Computed values

With PBE+D3(BJ), we obtain for ZnGeBr6 (R3) a volume of 27.6 Å3/atom.

Calculations on the neutral W vacancy (next to 6 Se) in WSSe (P-6m2) (pure-element reservoirs, 24-atom supercell) with PBE+D3(BJ) yield a defect formation energy of 4.75 eV.

With GGA-PBEsol, we obtain for CsLi2Cl3 (Cmcm) an a-axis lattice constant of 9.502 Å, a cell length b of 11.37 Å, a c-axis lattice parameter of 5.765 Å, a ρ of 2.700 g/cm³, an average nearest-neighbor distance ⟨dNN⟩ of 2.521 Å and a minimum interatomic distance of 2.289 Å.

Calculations on ScGaS3 (P3m1) with TPSS (remark: doubtful: it includes the strain energy of another functional's geometry) yield an E_f of -1.32 eV atom⁻¹.

With LDA, we obtain for the neutral As vacancy in In3P2As (P3m1) (pure-element reservoirs, 24-atom supercell) (remark: doubtful: it includes the strain energy of another functional's geometry) a defect formation energy of 2.60 eV.

With RPBE, we obtain for a neutral Cr vacancy in C40 CrSi2 (P6222) (27-atom cell) a calculated HOMO-LUMO energy gap ΔEHL of 0.000 eV.

Calculations on a (100)-cut slab of AgIn (thickness ≈ 7 Å, indices referred to the ordered cell, Sn substituted for the outermost In) with GGA-PBEsol (remark: doubtful) yield a DOS within ~0.2 eV of EF of 0.560 states/eV per atom.

Calculations on the (11-20) surface plane of BeCdHgSe3 (P3m1) (8.1-Å-thick slab) with r²SCAN yield a calculated electronic band gap of 1.69 eV.

With LDA (VWN)+U, we obtain for a freestanding sheet of rhombohedral CrCl3 (1L nanosheet) a maximum site-projected spin moment of 2.912 μB.

Calculations on B-site C in orthorhombic RuB2 (1 in every 16 substituted) with GGA-PBEsol yield a substitution energy E_sub of 1.98 eV.

Calculations on ZrWGe2Si2 (Amm2) with r²SCAN+D3(BJ) (remark: doubtful: it includes the strain energy of another functional's geometry) yield an E_f of -0.19 eV atom⁻¹.

Calculations on the neutral Si vacancy (site 3 of 5) in GeSi5C5Sn (P3m1) (pure-element reservoirs, 36-atom supercell) with PET-OMat-S (machine-learned potential) yield a defect formation energy of 5.06 eV.

Calculations on the (010) surface of MgMnS2 (Cm) (7.3 Å film) with SCAN (remark: not the ground state) yield a maximum site-projected spin moment of 4.409 μB.

With PET-MAD-S 1.6 (machine-learned potential), we obtain for a neutral Ge vacancy (site 5 of 5) in Ge5Si9 (R3m) (42-atom cell, Si-rich) a defect formation energy of 2.97 eV.

With MACE-MPA-0 (machine-learned potential), we obtain for the (010) surface plane of FeNiB2 (Pmc21) (11.8-Å-thick slab) a specific surface energy of 2.29 J/m^2.

Calculations on a neutral H interstitial defect in GeC (Imm2) (simulation box of 30 atoms) with r²SCAN yield a largest host-atom relaxation distance of 0.192 Å.

With r²SCAN, we obtain for In2Ga4P2SbAs3 (P1) a ρ of 5.158 g/cm³, an average nearest-neighbor distance ⟨dNN⟩ of 2.440 Å, an a-axis lattice constant of 7.102 Å, a cell length b of 7.115 Å, a c-axis lattice parameter of 7.140 Å and a mean As–neighbor distance (4 nearest neighbors) of 2.519 Å.

With EAM (force field), we obtain for the (010) surface plane of TiTaW2 (Cmm2) (9.0-Å-thick slab) a specific surface energy of 2.08 J/m^2.

With GGA-PBEsol, we obtain for Mo substituting for Ta in TaNbC2 (P3m1) (1 in 9) an a-axis lattice constant of 3.018 Å, a c-axis lattice parameter of 5.715 Å, an average nearest-neighbor distance at the 6-coordinate dopant site of 2.225 Å and a change in average atomic volume of -0.593 %.

Calculations on N-site C (site 4 of 4) in alpha-Si3N4 (P31c) (1 in every 16 substituted) with SevenNet-l3i5+D3(BJ) (machine-learned potential) yield a substitution energy E_sub of 3.94 eV.

Calculations on a freestanding sheet of MgCd3I8 with revTPSS yield an E_vac − E_CBM of 3.92 eV.

Calculations on a freestanding sheet of HfSnSe4 with PET-OMAD-S+D3(BJ) (machine-learned potential) (remark: doubtful: the cell and its end members may not have kept one structure) yield an E_mix (reference: SnSe2 and HfSe2 sheets of the same type) of 38.45 meV/atom.

With GGA-PBE, we obtain for InSb-I an a-axis lattice constant of 6.636 Å. Measurements on InSb (F-43m) find a = 6.48 Å (300 K).

With GGA-PBE, we obtain for the (11-20) surface of NaHFCl (R3m) (10.2 Å film) a film thickness measured between the outermost atomic centers of 8.512 Å and a minimum interatomic distance of 1.018 Å.

Calculations on a freestanding sheet of HfTiGe2Te8 with GGA-PBE yield an a-axis lattice constant of 3.972 Å, a cell length b of 11.00 Å, an average nearest-neighbor distance ⟨dNN⟩ of 2.741 Å, a thickness between the outermost atoms of 7.316 Å and a mean Ge–neighbor distance (4 nearest neighbors) of 2.737 Å.

Calculations on the (11-20) surface plane of LiAlS2 (R3m) (3.8-Å-thick slab) with PBE+D3(BJ) (remark: doubtful: it includes the strain energy of another functional's geometry) yield a specific surface energy of 0.34 J/m^2.

With GGA-PBEsol, we obtain for the (10-10) surface plane of α-Hf (5.5-Å-thick slab) an average nearest-neighbor distance ⟨dNN⟩ of 2.974 Å, a film thickness measured between the outermost atomic centers of 3.350 Å and a minimum interatomic distance of 2.974 Å.

Calculations on the (010) surface of In3GaN4 (Cm) (3.4 Å film) with GGA-PBEsol yield an IP of 5.45 eV.

Calculations on Ga4AlP5 (Imm2) with SevenNet-0 (machine-learned potential) yield an E_f of -0.47 eV atom⁻¹.

Calculations on BaFeNiAl9 (P-6m2) with GGA-PBEsol yield a volume of 17.7 Å3/atom.

With HSE06, we obtain for Cd2HgSeTe2 (P3m1) a calculated electronic band gap of 0.54 eV.

With PBE+D3(BJ), we obtain for a freestanding sheet of Sb2Se2Te (R3m) (1L nanosheet) a calculated electronic band gap of 0.77 eV.